First-principles data

r2SCAN+rVV10 run on isolated slab of 6 cation layers cut parallel to the (-201) plane of β-Ga2O3 (space group C2/m), orientation referred to a 12.2 Å × 3.0 Å × 5.8 Å cell, 2×1 periodic cell, after adsorption of 4 HF per 45 Å² on each face (remark: not checked against measurements) finished: diagonal component of the surface stress tensor along the 6.08 Å cell edge (tension positive) = 1.70 N/m, in-plane surface stress normal to the 6.08 Å lattice vector (positive = tensile) = 0.93 N/m, absolute off-diagonal component of the surface stress tensor, with one axis along the 6.08 Å cell edge = 0.03 N/m